DFT results

formula	space group	system	theory	remark	result
intermetallic MgAg2Al (110) surface	Fm-3m	film 9.2 angstroms in thickness	rev-vdW-DF2	-	density of states N(E) averaged over approximately EF ± 0.2 eV 0.347 states/eV per atom
hcp iron (0001) surface	P63/mmc	film 15.4 angstroms in thickness	DFT (r2SCAN)	doubtful	density of states N(E) averaged over approximately EF ± 0.2 eV 1.349 states/eV per atom
scandium gallium aluminum nitride Sc3Ga2Al3N8	Pm	-	WC	doubtful: it includes the strain energy of another functional's geometry	E_form -1.3 eV/atom
nickel tin arsenide NiSnAs2	R3m	-	PET-OMat-S (machine-learned potential)	-	min. optical phonon freq. at Γ (imag. as negative) 41.46 cm^-1
indium gallium aluminum arsenide In2GaAl3As6	C2/m	neutral indium-site vacancy, relative to the pure elements, supercell of 36 atoms	DFT (LDA)	-	energy of formation 1.1 eV
Ni3Sn2Bi2	C2/m	(001) surface, 5.2 Å film	vdW-DF	-	density of states N(E) averaged over approximately EF ± 0.2 eV 0.586 states/eV per atom
SbBr3	C2/m	sheet, 1 layer	optB88-vdW	-	electron affinity (EA) 4.3 eV
wurtzite AlP	P63mc	(10-10) surface, 10.0 Å film	DFT-PBEsol	-	γ_surf 0.9 J/m2